Calculated properties

Pt solute in orthorhombic titanium monosilicide (TiSi) (#62) (chemical potentials bounded by the elemental phases or spontaneous vacancy formation, competing compounds not considered) was studied in optB86b-vdW on r2SCAN geometries (remark: not checked against measurements), where its activation energy for interstitial diffusion at equilibrium under Ti-rich conditions, referenced to the most stable site equals 5.63 eV and its activation energy for interstitial diffusion at equilibrium under Si-rich conditions, referenced to the most stable site equals 4.21 eV.
Within PBEsol, tetragonal MoSi2(110)/β-Si3N4(0001) coincidence interface with Cu substituting for Si (A = 0.53 nm² per solute, coincidence lattice of 3:1 surface meshes, azimuthal rotation 29.9°, Si3N4 strained by 3.1% and 2.8%) (remark: the same calculation in r2SCAN missed its lab check; an idealized interface, with no sites tried inside the Si3N4; the fracture surfaces are metastable) is found to have a Δ(2γ_int) per solute atom in the Rice-Wang model, solute on the MoSi2 fracture surface (negative = embrittling) of -0.96 eV.
The band of the symmetric Si-O stretch of O bonded to two Si (mixed with the rock of CH3 bonded to Si; motion of the slab's own bonds; 2 modes per cell) at the reacting site after the step O-H* + O-SiMe2(NMe2)* → (O)2SiMe2* + HNMe2 (earlier: SiMe2(NMe2)2 binds at O-H and loses NMe2 as HNMe2) on amorphous SiO2 with 4.1 OH per nm² (1.5 nm² cell) was studied in r2SCAN+rVV10 (remark: such values missed their lab check in r2SCAN+rVV10; one small patch, and a learned potential made the glass; the product may have lower forms; less sure, as it couples to atoms that were held), where its mean harmonic wavenumber weighted by IR intensity equals 755 1/cm.
A Ga atom (bonded to 4 O; 3.45 Å from the defect) at interstitial H (charge -1; as a hydroxyl; nearest metals Ga at 2.6 Å, Ga at 2.7 Å, In at 2.9 Å, Ga at 3.0 Å and Ga at 3.4 Å) in glassy InGaZnO4 was studied in HSE06 on r2SCAN geometries (remark: such values missed their lab check; a learned potential made the glass; metals trap two of the electrons, and in HSE06 such forms are almost never as stable as charge +1; includes a lasting rearrangement of the glass), where its ⁷¹Ga quadrupolar coupling constant C_Q equals 30.5 MHz.
Nb on Mg's site in MgO (Fm-3m) (charge +2, spin 1/2, about D4h symmetry, nucleus: Nb with 6 O at 2.00 to 2.09 Å, part of the defect and with the most spin) was studied in r2SCAN on HSE06 geometries (remark: not checked against measurements), where its ⁹³Nb NQCC equals -28.7 MHz.
an O vacancy near the interface of Hf0.5Zr0.5O2/SiO2 on Si(001) (0.9 Å into the amorphous SiO2 from interface 2, the first interface of SiO2 with Hf0.5Zr0.5O2, at a site bonded to 1 Si + 1 Zr) was studied in HSE06 (remark: one site in one model; one charge is only metastable; includes a wider rearrangement of the stack; this method missed its lab check; includes rebonding), where its ΔQ between the relaxed geometries of charge states +2 and +1 equals 19.6 amu^½ Å.
polar orthorhombic Hf0.5Zr0.5O2 (space group Pca2_1) with 6.25% of the cations replaced by Al and 6.25% by P (fully relaxed, single Hf14Zr14Al2P2O64 SQS) was studied in HSE06 (remark: not checked against measurements; uncertain, as one strain is very soft), where its VRH bulk modulus equals 159 GPa and its Hill shear modulus, GH equals 79 GPa.
F on O's site next to N on O's site in cubic Y2O3 (Ia-3) (charge -1, spin 1/2, about C1 symmetry, nucleus: Y with 6 O at 2.24 to 2.38 Å, 3.82 Å from the atom with the most spin) was studied in r2SCAN on HSE06 geometries (remark: hardly checked against measurements for such a metal; this charge is never the stable one; the orbital term is left out, and may be large; the isotropic part lacks core polarization), where its ⁸⁹Y isotropic hyperfine coupling constant equals -22.0 MHz and its A_dip(⁸⁹Y) (A∥ = A_iso + 2A_dip) equals -3.01 MHz.